Simulation summary

## HfSn₃SSe₇ (space group Cm, No. 8), under uniaxial strain of +0.5% in the [010] direction
HISS results
theoretical lowest direct band-gap energy E_dir: 1.197 eV

## Pd₅Co (space group P6̄m2, No. 187), (0001) in-plane biaxial strain of -0.8%
PBEsol results
cell parameter a: 2.691 Å
cell length c: 13.29 Å
density: 11.77 g cm⁻³
average nearest-neighbor distance: 2.624 Å
minimum first-shell coordination distance d_min of Co: 2.557 Å
first-shell Co bond distance (max.): 2.691 Å

## Mn₄Pt₃Co (space group C2/m, No. 12)
PBEsol+DMFT results
remark: not the ground state
maximum long-time d-shell magnetic moment in the paramagnetic phase: 3.800 Bohr magnetons
largest unscreened (instantaneous) d-shell local moment: 3.915 Bohr magnetons

## C10H9NO2 (space group P21), at 4 GPa
r2SCAN+D3(BJ) results
lowest optical-branch frequency at the BZ center (negative for an imaginary mode): 51.06 1/cm

## rutile MoO₂ (space group P4₂/mnm, No. 136), (110) biaxial strain, ε∥ = +1.5%, ε⊥ = 0
PBEsol results
total magnetic moment per atom: 0.65 μB per atom

## alpha-PbO₂, under uniaxial strain of -1.6% in the [100] direction
LDA results
remark: doubtful: it relaxed to a cell whose proportions differ from the given one's by over 8%
total energy per atom referenced to zero strain: 1.886 meV atom⁻¹
uniaxial stress σ (positive in tension): -2.579 GPa

## InNb₆Ti (space group Amm2, No. 38)
r²SCAN results
density: 8.172 g cm⁻³
average nearest-neighbor distance: 2.820 Å
cell parameter a: 3.372 Å
lattice parameter b: 9.304 Å
cell length c: 9.329 Å
⟨d⟩ from the In site to its 14 NNs: 3.117 Å

## Sc₆O (space group P3̄1m, No. 162)
MACE-MPA-0 (machine-learned potential) results
formation energy: -0.88 eV/atom

## ZnAuY (space group Pnma, No. 62)
PBEsol results
theoretical band-gap energy: 0.00 eV

## Pd₇Ge₃Si (space group P6̄m2, No. 187)
HSE06 results
theoretical band-gap energy: 0.00 eV

## Sc6InBAl4N12 (space group Cm)
PET-OMAD-S+D3(BJ) (machine-learned potential) results
lowest optical-branch frequency at the BZ center (negative for an imaginary mode): -457.4 1/cm

## Co₆Ir₃MoNb₂ (space group Pmmm, No. 47), (001) in-plane biaxial strain of -2.4%
PBEsol results
near-Fermi-level density of states (DOS, window half-width ≈ 0.4 eV): 0.826 states/eV per atom
maximum local spin moment: 0.000 Bohr magnetons
total energy per atom referenced to zero strain: 22.97 meV atom⁻¹
mean in-plane stress σ∥ (positive = tensile): -12.65 GPa

## Rb₆O₂ClBr (space group Cmmm, No. 65)
CAM-B3LYP results
theoretical band-gap energy: 4.66 eV

## C₂₄H₁₅F₆O₈PSe₈ (space group P1̄, No. 2)
r2SCAN+D3(BJ) results
remark: without LO-TO splitting
highest Γ-point phonon frequency: 3614 1/cm

## MnP-type WP (space group Pnma, No. 62)
r²SCAN results
first-shell W bond distance (max.): 2.555 Å

## H₃GaNF₃ (space group Aem2, No. 39), (010) in-plane biaxial strain of +0.75%
PBEsol results
total energy per atom referenced to zero strain: 0.008 meV atom⁻¹
mean in-plane stress σ∥ (positive = tensile): 0.569 GPa

## Cd₃Mg₅ (space group Cmmm, No. 65)
r²SCAN results
average volume per atom: 21.2 Å³ per atom

## TiSnF₆ (space group Fm3̄m, No. 225)
optB86b-vdW results
theoretical lowest direct band-gap energy E_dir: 2.413 eV

## Ni₂Pd₂CoFe₅ (space group P4/mmm, No. 123)
HSE06 results
remark: doubtful: it relaxed to a cell whose proportions differ from the given one's by over 8%
average volume per atom: 12.9 Å³ per atom

## Mg₃NiMn₂ (space group P4/mmm, No. 123), with the lattice vectors of Mn₂NiAl₃
WC results
total magnetic moment per atom: 0.88 μB per atom

## Y4Sb3S (space group Pmm2), +1.5% biaxial strain in the (100) plane
HSE06 results
theoretical band-gap energy: 0.00 eV

## CuNa₂SbS₄ (space group Amm2, No. 38), (001) biaxial strain, ε∥ = +3%, ε⊥ = 0
PBEsol results
mean in-plane stress σ∥ (positive = tensile): 2.081 GPa

## GeTeF₆ (space group R3̄, No. 148), under 15 GPa pressure
optB86b-vdW results
remark: doubtful
electron effective mass m*: 0.78 m0

## Hf2ZrTiN4 (space group C2/m), +1% uniaxial strain along [100]
r²SCAN results
near-Fermi-level density of states (DOS, window half-width ≈ 0.2 eV): 0.355 states/eV per atom
total energy per atom referenced to zero strain: 1.213 meV atom⁻¹
uniaxial stress σ (positive in tension): 3.624 GPa

## RbAsS3 (space group Immm), on the lattice of CsAsS3
mBEEF results
theoretical lowest direct band-gap energy E_dir: 1.944 eV

## CuLi₃I₄ (space group Amm2, No. 38)
DSH results
theoretical band-gap energy: 5.55 eV

## SnK₂F₆ (space group Fm3̄m, No. 225), with the lattice vectors of Tl₂SnF₆
PBEsol results
remark: doubtful
harmonic average of the effective mass of holes over crystal directions: 4.742 m0

## In₂ScKBr₆ (space group R3, No. 146)
PBEsol results
formation energy: -1.41 eV/atom

## Cr₂HfC₂ (space group R3̄m, No. 166), with the lattice vectors of HfW₂C₂
MS-PBEl results
total magnetic moment per atom: 0.87 μB per atom

## Ca₃AsBrCl₂ (space group P4/mmm, No. 123)
PET-MAD-S 1.6+D3(BJ) (machine-learned potential) results
lowest optical-branch frequency at the BZ center (negative for an imaginary mode): 36.32 1/cm

## Au2AlGaSSe3 (space group P1), on the lattice of Ag2AlGaSSe3
PBEsol results
elastic Debye temperature θD: 172.7 K

## Sn₃As₄ (space group P4̄3m, No. 215), under 2 GPa pressure
PBEsol results
average volume per atom: 26.0 Å³ per atom